Simulation summary

DFT-HSE06 predicts that the neutral Mn vacancy (V_{Mn}) (site 1 of 2) in Sr3Mn2FeO9 (P3m1) (45-site supercell, all Δμ = 0 relative to the elemental phases) (remark: doubtful: it includes the strain energy of another functional's geometry) has a formation energy E_f of 8.4 eV.
HSE06+D3(BJ) gives a neutral Se vacancy (site 1 of 6) in SnGeSSe3 (P3m1) (36-atom cell, from the pure elements) (remark: doubtful: it includes the strain energy of another functional's geometry) a formation energy E_f of 1.7 eV.